DFT results

crystal & system & functional & remark & harmonic wavenumber [cm-1] & harmonic wavenumber with D in place of H [cm-1] \\
\hline
(101) surface of α-cristobalite SiO₂ with 4.9 Q³ silanols/nm² & band of the Si-O stretch of O bonded to Hf and Si (mixed with the Hf-O stretch of O bonded to Hf and Si; one mode per cell) at the reacting site after the step O-HfCl3* + MeOH → O-HfCl2(OMe)* + HCl (earlier: HfCl4 binds at O-H and loses Cl as HCl), 1.6 nm² per periodic cell & r2SCAN+rVV10 & such values missed their lab check in r2SCAN+rVV10; the product may have lower forms & 1033 & 1039 \\